formula & symmetry & case & method & result \\
\hline
BiSb$_{5}$Te$_{9}$ & Cm, no. 8 & -1.2% equibiaxial strain in (001) & PBE+D3(BJ) & strain-induced change in total energy 2.033 meV atom⁻¹; average of the two in-plane principal stresses (tension taken as positive) -0.862 GPa \\
GeSi$_{7}$ & P$\bar{4}$3m, no. 215 & -0.75% equibiaxial strain in (001) & PET-OMat-S (machine-learned potential) & strain-induced change in total energy 1.115 meV atom⁻¹; average of the two in-plane principal stresses (tension taken as positive) -1.179 GPa \\
Mg$_{7}$Li & P$\bar{6}$m2, no. 187 & -0.5% equibiaxial strain in (0001) & SCAN & average DOS within approximately ±0.2 eV of the Fermi level 0.355 states/eV per atom \\
In$_{2}$AlAs$_{3}$ & P3m1, no. 156 & - & GW (G0W0 from PBE) & calculated band gap 0.66 eV \\
W$_{4}$S$_{5}$Se$_{3}$ & P3m1, no. 156 & (0001)-plane biaxial strain: -3%, cell clamped out of plane & PBE0 & calculated band gap 1.66 eV \\
KSnI2Br & Amm2 & at 1.5 GPa & HSEsol & calculated smallest direct gap 0.421 eV \\
MgNiZn & Imma, no. 74 & at 9 GPa & DFT (PBEsol) & cell volume per atom 13.1 A^3/atom \\
W$_{4}$S$_{3}$Se$_{4}$Te & P3m1, no. 156 & - & rev-vdW-DF2 & cell volume per atom 20.1 A^3/atom \\
Sn$_{2}$ScTaO$_{6}$ & Fm$\bar{3}$m, no. 225 & - & DFT (PBEsol) & conduction-band effective mass 0.24 m₀ \\
TaW$_{3}$ & Pm$\bar{3}$n, no. 223 & +1% equibiaxial strain in (110) & DFT-LDA & average DOS within approximately ±0.2 eV of the Fermi level 0.674 states/eV per atom; strain-induced change in total energy 4.005 meV atom⁻¹; average of the two in-plane principal stresses (tension taken as positive) 3.935 GPa \\
1T-HfS$_{2}$ & P$\bar{3}$m1, no. 164 & -0.5% equibiaxial strain in (0001) & GW (G0W0 from PBE) & calculated smallest direct gap 2.756 eV \\
TiMo$_{6}$ & Fmmm, no. 69 & - & EAM (force field) & lowest Γ-point phonon frequency excluding acoustic modes (imaginary reported as negative) 60.07 cm-1 \\